Computed values

- bare NiSi(010), in the setting Pnma, whose b is the shortest axis, F atom (in BF2; bonded to B; one of 2 alike) of reacted BF3 (split into BF2 (on Si) and F (on Si)), coverage 0.89 per nm²: RPBE ΔSCF on r2SCAN+rVV10 geometries (remark: its lab check passed, but had no case like this; the thin slab distorts; the surface is metastable, as it has a lower form; other products may be lower) F 1s BE (vs. EF, one-point calibration to experiment) 686.31 eV